When the (0001) Bi2 N3 S2 Sc6 surface (P-3m1, #164) is calculated with DFT-r2SCAN, the work function φ is 4.4 eV. When the (211) ordered ZnIn0.75Ga0.25AsTe surface (Cm, #8) is calculated with r2SCAN+rVV10, the surface energy per unit area is 0.6 J/m^2. When Br1 Ge1 Sb1 Se2 (R-3m, #166) is calculated with r2SCAN+rVV10, the sliding energy barrier is 1.30 meV Å⁻² and the interlayer sliding barrier (at the harder gap if there are two) is 2.16 meV Å⁻². We ran DFT-HSE06 on Nb1 Ru1 S35 W17 (P3m1, #156) and found that its calculated band-gap energy is 0.4 eV. When La2 O3 Pa1 Te2 (P4/nmm, #129) is calculated with DFT-r2SCAN, the average volume per atom is 22 Å³ per atom. We ran a learned potential, on a structure that the potential relaxed and DFT didn't on NaMnFeO4 (Pmmn) and found that its MLIP-relaxed volume (no DFT relaxation) is 11.64 Å³ per atom, its energy of formation ΔEf from a machine-learned interatomic potential at the geometry optimized with that potential rather than DFT is -1.860 eV/atom and its machine-learned force field energy above the hull of competing phases (MLFF-optimised geometry, not optimised by DFT) is 32 meV/atom. When Ge1 Pt6 Rh1 (Amm2, #38) is calculated with DFT-r2SCAN (remark: the magnetic order is undecided), the magnetic moment per atom is 0.2 Bohr magnetons per atom. When the (0001) C3 Ga1 N1 Si3 surface (R3m, #160) is calculated with DFT-r2SCAN (remark: may be polar), the surface energy per unit area is 3.5 J/m^2. When Al1 As4 Li1 Si2 (Pna21, #33) is calculated with DFT-r2SCAN, the average volume per atom is 22 Å³ per atom. When Ga1 Ge1 Pt2 Se8 (C2/m, #12) is calculated with r2SCAN+D4 (remark: the magnetic order is undecided), the magnetic moment per atom is 0.1 Bohr magnetons per atom. We ran r2SCAN+rVV10 on Bi2 Mg1 Sn1 (I-42d, #122) and found that its magnetic moment per atom is 0.0 Bohr magnetons per atom. We ran DFT-r2SCAN on the (001) Mg1 S4 Sb2 surface (C2/m, #12) and found that its ionisation energy is 5.7 eV. When Au1 B1 Ca1 F10 (R-3, #148) is calculated with DFT-HSE06, the calculated direct gap Eg^dir is 4.26 eV. When Ni5 Pt3 (P2/m, #10) is calculated with DFT-r2SCAN, the magnetic moment per atom is 0.7 Bohr magnetons per atom. When ordered AgHg2CdInTe0.5S4.5 (C2, #5) is calculated with r2SCAN+rVV10, the magnetic moment per atom is 0.0 Bohr magnetons per atom. When Cu1 Li1 Te1 (F-43m, #216) is calculated with DD-r2SCANH with spin-orbit coupling, the Eg^dir − Eg (DD-r2SCANH) is 0.22 eV. We ran a search for surface states (r2SCAN) on Ba1 Ge1 O5 Si1 (P212121, #19) and found that its calculated band gap of the surface at the semilocal level is 4.42 eV. We ran DFT-r2SCAN on As1 O1 Y1 Zn1 (P4/nmm, #129) and found that its heat of formation is -2.0 eV/atom. We ran DFT-r2SCAN on Sc4Zr5C8 (P-3m1) and found that its heat of formation is -0.8 eV/atom. When Ga3Al2O6(AsO4) (R-3) is calculated with G0W0 with spin-orbit coupling, the calculated band-gap energy is 5.2 eV. When Al1 As1 Se1 (Pm, #6) is calculated with DFT-r2SCAN, the clamped-ion permittivity ε∞ computed with the r2SCAN functional is 6.11. When CuIn11W12O48 (Cm) is calculated with r2SCAN+U (remark: the magnetic order is undecided), the site magnetic moment (max.) is 0.74 μ_B and the magnetic polarization J is 0.13 T. We ran DFT-r2SCAN on Sr2Sc3Ge4 (Pnma) and found that its crystallographic density Dx is 4.75 g/cm^3, its energy above the lowest-energy combination of other phases is 6 meV/atom, its cohesive energy is 4.30 eV/atom and its DOS at the Fermi level is 0.21 per eV per atom. We ran DFT-r2SCAN on the (30-1) vaterite lutetium borate surface (C2/c, #15) and found that its surface energy per unit area is 1.0 J/m^2.